Q: What does RPBE on r2SCAN geometries give for Cr impurity in NbSi<sub>2</sub> (P6<sub>2</sub>22) (rich limits set by the pure elements or spontaneous vacancies, ignoring other compounds) (remark: the same calculation in r2SCAN missed its lab check; this route is in doubt)?
A: The equilibrium activation energy Q for diffusion via Nb vacancies in the Nb-rich limit, measured from its lowest-energy site is 8.25 eV and the activation energy for Nb-vacancy-mediated diffusion at equilibrium under Si-rich conditions, referenced to the most stable site is 6.46 eV.

Task: estimate the r2SCAN result for Si impurity in Nb<sub>4</sub>N<sub>3</sub> (I4/mmm) (rich limits set by the pure elements or spontaneous vacancies, ignoring other compounds) (remark: this method missed its lab check).
Answer: equilibrium activation energy Q for diffusion via Nb vacancies in the Nb-rich limit, measured from its lowest-energy site 4.75 eV and activation energy for Nb-vacancy-mediated diffusion at equilibrium under N-rich conditions, referenced to the most stable site 3.02 eV